## reaction Ru(Me-amd)2(CO)2* + H* → Ru(Me-amd)(CO)2* + HMe-amd* on Ru(0001) precovered with 10.1 H per nm², 1.59 nm² cell, HMe-amd: N,N'-dimethylacetamidine, Me-amd: N,N'-dimethylacetamidinate
harmonic transition-state theory on r²SCAN+rVV10//rev-vdW-DF2 results
remark: the same calculation in rev-vdW-DF2 missed its lab check on clean surfaces' barriers; the search may have missed a lower arrangement of the layer; the barrier may be too low, as DFT didn't follow the whole path; DFT didn't follow the whole path; may be too fast, as any rise to the separated fragments isn't counted
log10 of the forward rate constant in s⁻¹ at 200 °C, per site at unit coverages: 2.8
log10 of the forward rate constant in s⁻¹ at 300 °C, per site at unit coverages: 4.6
log10 of the forward rate constant in s⁻¹ at 400 °C, per site at unit coverages: 5.8